Calculated properties

an O vacancy with 2 La in place of Hf and Zr beside it near the interface of orthorhombic Hf0.5Zr0.5O2(100) on amorphous SiO2, 0.3 Å into the orthorhombic Hf0.5Zr0.5O2 from interface 1 by HISS (remark: one site in one model; a metastable level in HSE06; the same calculation in HSE06 missed its lab check) → E(0/-1) − E_v, orthorhombic Hf0.5Zr0.5O2 5.74 eV, E(-1/-2) − E_v, orthorhombic Hf0.5Zr0.5O2 5.53 eV